First-principles data

compound	system	functional	remark	result
reaction Ru(EtCp)2* + O* → Ru(EtCp)* + cyclo[C(CH2CH3)(O)CHCHCHCH]* on Ru(0001) precovered with 5.0 O per nm²	in-plane cell area 1.59 nm²	RPBE//rev-vdW-DF2	DFT didn't follow the whole path	ΔE‡ from the separately adsorbed reactants 2.43 eV
the reaction N2H4* + F* → NH2NH* + HF* on N-terminated ε-TaN(10-11)	-	RPBE//rev-vdW-DF2	a reactant or product has no intact minimum	ΔE‡ from the separately adsorbed reactants 1.67 eV
reaction Co(iPr-amd)2* + H* → Co(iPr-amd)* + HiPr-amd* on Co/Si-terminated CoSi(100)	HiPr-amd: N,N'-diisopropylacetamidine, iPr-amd: N,N'-diisopropylacetamidinate	optB88-vdW//rev-vdW-DF2	the same calculation in rev-vdW-DF2 missed its lab check; close to its periodic image, so may depend on the cell's size; the barrier may be far too high, as the path may not begin at the reactant's lowest pose	ΔE‡ from the separately adsorbed reactants 1.16 eV
elementary step CH3C(O)O* + O* → CH2C(O)O* + OH* on Ni(111)	-	r²SCAN+rVV10//rev-vdW-DF2	the same calculation in rev-vdW-DF2 missed its lab check; the barrier may be too low, as DFT didn't follow the whole path	ΔE‡ from the separately adsorbed reactants 1.24 eV
the reaction AlI3* + CoCl2* → AlClI3* + CoCl* on Al/Co-terminated CoAl(110)	-	rev-vdW-DF2	this method missed its lab check; an adsorbate has partly split; close to its periodic image, so may depend on the cell's size; only an estimate, as no saddle converged	ΔE‡ from the separately adsorbed reactants 0.57 eV
elementary step CCCHCCHO* + O* → CCCHCCO* + OH* on Cu(111)	-	rev-vdW-DF2	this method missed its lab check	ΔE‡ from the separately adsorbed reactants 1.24 eV
TiNF2* + H* -> TiNF* + HF* on N/Ti-terminated TiN (100)	-	optB88-vdW//rev-vdW-DF2	the same calculation in rev-vdW-DF2 missed its lab check; freeing the products takes more than this barrier; a reactant or product has no intact minimum	ΔE‡ from the separately adsorbed reactants 2.27 eV
elementary step CH3CH* + O* → CH3C* + OH* on Ir(211)	-	RPBE//rev-vdW-DF2	-	ΔE‡ from the separately adsorbed reactants 2.11 eV
the reaction N(CH3)2* + N2H4* → HN(CH3)2* + NH2NH* on Mo(110)	-	RPBE//rev-vdW-DF2	-	ΔE‡ from the separately adsorbed reactants 0.57 eV
reaction of adsorbed IrCl3 with adsorbed H to give adsorbed IrCl2 and HCl on silicon-terminated IrSi(011) (lattice constants b < a < c)	-	rev-vdW-DF2	this method missed its lab check; a bond is so stretched that an adsorbate may be little more than its pieces; a lower path, on which other bonds change too, may exist	ΔE‡ from the separately adsorbed reactants 1.06 eV
NH3* + Cl* -> NH2* + HCl* on Al/Ni-terminated NiAl (110)	-	rev-vdW-DF2	this method missed its lab check	ΔE‡ from the separately adsorbed reactants 1.44 eV
reaction TiCpCl3* + H* → TiCpCl2* + HCl* on Si-terminated C49-TiSi2(021) (axes a < c < b)	-	optB88-vdW//rev-vdW-DF2	the same calculation in rev-vdW-DF2 missed its lab check; only an estimate, as no saddle converged	ΔE‡ from the separately adsorbed reactants 1.00 eV
reaction of adsorbed CH3OH with adsorbed Cl to give adsorbed CH3O and adsorbed HCl on Rh(111) pre-covered with 6.0 Cl atoms per nm²	in-plane cell area 1.01 nm²	r²SCAN+rVV10//rev-vdW-DF2	the same calculation in rev-vdW-DF2 missed its lab check on clean surfaces' barriers; the slab's lower magnetic state isn't used	ΔE‡ from the separately adsorbed reactants 1.85 eV; reverse activation barrier from the separately adsorbed products 0.66 eV
reaction Ni(tmeda)Cl2* + Si* → Ni(tmeda)Cl* + SiCl* on Ni-terminated δ-Ni2Si(100) (axes b < a < c)	tmeda: tetramethylethylenediamine	RPBE//rev-vdW-DF2	the surface itself rearranges	ΔE‡ from the separately adsorbed reactants 1.03 eV
Al(CH3CH(CH2)CH3)2* + IrCl(CO)3* → Al(CH3CH(CH2)CH3)2Cl* + Ir(CO)3* on the Al/Ir-terminated IrAl(110) surface	-	r²SCAN+rVV10//rev-vdW-DF2	the same calculation in rev-vdW-DF2 missed its lab check; only an estimate, as no saddle converged	ΔE‡ from the separately adsorbed reactants 0.10 eV
adsorbed MoOCl4 + adsorbed H → adsorbed MoOCl3 + adsorbed HCl on Si-terminated Mo3Si(110)	-	optB88-vdW//rev-vdW-DF2	the same calculation in rev-vdW-DF2 missed its lab check; the saddle is only one stage's, and another may be higher; DFT didn't follow the whole path	ΔE‡ from the separately adsorbed reactants 0.95 eV
adsorbed H2O + adsorbed Cl → adsorbed HCl + adsorbed OH on Si-terminated TaSi2(10-12)	-	optB88-vdW//rev-vdW-DF2	the same calculation in rev-vdW-DF2 missed its lab check	ΔE‡ from the separately adsorbed reactants 0.50 eV
the reaction Al(CH3CH(CH2)CH3)3* + Ti(CH3)Cl3* → Al(CH3CH(CH2)CH3)3Cl* + Ti(CH3)Cl2* on Al-terminated γ-TiAl(110)	-	r²SCAN+rVV10//rev-vdW-DF2	the same calculation in rev-vdW-DF2 missed its lab check; the saddle is only one stage's, and another may be higher; DFT didn't follow the whole path; the slab's lower magnetic state isn't used	ΔE‡ from the separately adsorbed reactants 0.75 eV
adsorbed Co(CH2CHCH2)(CO)3 + adsorbed H → adsorbed Co(CO)3 + adsorbed CH3CHCH2 on Si-terminated CoSi2(111)	-	rev-vdW-DF2	this method missed its lab check; an adsorbed state has a lower form, perhaps behind a barrier; the path may rise further; a lower path, on which other bonds change too, may exist; only an estimate, as no saddle converged	ΔE‡ from the separately adsorbed reactants 0.93 eV
the reaction CH3C(CH2)CH3* + O* → CH3C(CH2)CH2* + OH* on W(110)	-	r²SCAN+rVV10//rev-vdW-DF2	the same calculation in rev-vdW-DF2 missed its lab check	ΔE‡ from the separately adsorbed reactants 1.39 eV
the reaction Ni(tmeda)Cl2* + H* → Ni(tmeda)Cl* + HCl* on Si-terminated NiSi2(111)	tmeda: tetramethylethylenediamine	RPBE//rev-vdW-DF2	a lower path, on which other bonds change too, may exist; only an estimate, as no saddle converged; further bonds break past the saddle	ΔE‡ from the separately adsorbed reactants 0.97 eV
RhCl3* + H* -> RhCl2* + HCl* on Al/Rh-terminated RhAl (110)	-	rev-vdW-DF2	this method missed its lab check; only an estimate, as no saddle converged	ΔE‡ from the separately adsorbed reactants 0.67 eV
adsorbed NH3 + adsorbed F → adsorbed NH2 + adsorbed HF on Al-terminated Al3Ta(110)	-	rev-vdW-DF2	this method missed its lab check; a lower minimum lies just before the saddle	ΔE‡ from the separately adsorbed reactants 1.40 eV
SiCH3* + H* → CH4* + Si* on the Si-terminated PtSi(011) surface (b < a < c)	-	rev-vdW-DF2	this method missed its lab check	ΔE‡ from the separately adsorbed reactants 2.00 eV